harmonic transition-state theory on RPBE//rev-vdW-DF2 run on elementary step CH2C(O)CHCO* + O* → CHC(O)CHCO* + OH* on Rh(100) finished: log10 of the site-normalized forward rate constant in s⁻¹ at unit coverages, 200 °C = -0.1, log10 of the site-normalized forward rate constant in s⁻¹ at unit coverages, 300 °C = 2.1, log10 of the site-normalized forward rate constant in s⁻¹ at unit coverages, 400 °C = 3.7, log10 of the reverse reaction rate per site in s⁻¹ at unit coverages and 300 °C = 3.5